{"compound": "Sr3Ru2O7", "space_group": "I4/mmm", "system": "(101) surface, ending in Sr over O, Sr and O", "method": "r2SCAN", "work function [eV]": 1.99}
{"compound": "BaHf2O5", "space_group": "C2/m", "system": "(100) surface, ending in O over BaO and, on the other side, ending in O over HfO", "method": "r2SCAN", "mean surface energy γ [J m⁻²]": 1.04, "position of filled surface states above the valence band edge [eV]": 0.22, "energy of the lowest unoccupied surface state below the CBM [eV]": 0.38, "average of the principal surface stresses (mean of both faces, tension positive) [N/m]": 1.8}